| Compound | Symmetry | System | Method | Remark | Lattice thermal conductivity at 300 K (with only the defect's mass change) [W/(m K)] |
|---|---|---|---|---|---|
| 3C-SiC | F-43m | Sr on Si's site, charge +2, 2 unpaired electrons, no free-carrier scattering, 1e20 defects/cm³ | PBEsol (partly with r²SCAN force constants) + T-matrix and Boltzmann transport | the same calculation in r2SCAN missed its lab check on dopants that give free carriers; leaves out scattering by the defect's spin or reorientation; may not be converged in the phonon mesh; from a small supercell, whose images affect the defect strongly | 223 |